Calculated properties

Within GGA-PBEsol, tetragonal Pb2Sn2Te3S (P4/mmm) is found to have a bulk modulus B of 49 GPa. tetragonal Pt12Co2Ni (I4/m) was studied in EAM (force field), where its bulk modulus B equals 284 GPa. BaVF6 (R-3m) was studied in MACE-MPA-0+D3(BJ) (machine-learned potential) (remark: doubtful: the cell is unstable against strain in DFT), where its bulk modulus B equals 51 GPa. Within GGA-PBEsol, CaRh2Ge2 (P4/nmm) is found to have a bulk modulus B of 130 GPa. orthorhombic ScMo2Al2In2 (Imm2) was studied in GGA-PBEsol, where its bulk modulus B equals 133 GPa. orthorhombic LaGd5PtMg2 (Amm2) was studied in PET-OMat-S (machine-learned potential), where its bulk modulus B equals 37 GPa. monoclinic MgCdZn4S6 (Cm) was studied in GGA-PBEsol, where its bulk modulus B equals 72 GPa. Within PET-MAD-S 1.6 (machine-learned potential), RbBrF (I4/mmm) is found to have a bulk modulus B of 23 GPa. LuYO4 (Cm) was studied in GGA-PBEsol, where its bulk modulus B equals 164 GPa. orthorhombic Hf3Ni2Ge3 (Cmcm) was studied in HSE, where its bulk modulus B equals 166 GPa. orthorhombic Cd2Mg5ZnTe8 (Amm2) was studied in PET-OMat-S (machine-learned potential), where its bulk modulus B equals 35 GPa. Within r²SCAN, trigonal barium nitride hydride (Ba2NH) (P-3m1) is found to have a bulk modulus B of 34 GPa. Within PET-OMat-S (machine-learned potential), monoclinic In2GaAl3N6 (Pm) is found to have a bulk modulus B of 159 GPa. Within GGA-PBEsol, orthorhombic Ca2CdPAs (Cmc21) is found to have a bulk modulus B of 51 GPa. Within GGA-PBEsol, rhombohedral Sc4PtNi2Au (R-3m) is found to have a bulk modulus B of 127 GPa. cubic InGa3As4 (Pm-3m) was studied in GFN1-xTB (tight binding), where its bulk modulus B equals 82 GPa. Within PET-OMat-S (machine-learned potential), hexagonal Ti4SnC2Se (P-6m2) is found to have a bulk modulus B of 143 GPa. orthorhombic Ta3TiRu2Rh2Co4Al4 (Fmm2) was studied in PET-OMat-S (machine-learned potential), where its bulk modulus B equals 201 GPa. tetragonal PtAuAgZn (P4mm) was studied in GGA-PBEsol, where its bulk modulus B equals 165 GPa. Within PET-OMAD-S+D3(BJ) (machine-learned potential), monoclinic PbHgZnS3 (C2) is found to have a bulk modulus B of 50 GPa. cubic NiCuTe (F-43m) was studied in MACE-MPA-0 (machine-learned potential), where its bulk modulus B equals 83 GPa. Within GGA-PBEsol, tetragonal La2Sc2Bi2P (I4/mmm) is found to have a bulk modulus B of 64 GPa. tetragonal WRuCu2 (P4/mmm) was studied in MACE-MPA-0 (machine-learned potential), where its bulk modulus B equals 243 GPa. orthorhombic RbAgH2Br4 (I222) was studied in PET-MAD-S 1.6+D3(BJ) (machine-learned potential), where its bulk modulus B equals 15 GPa.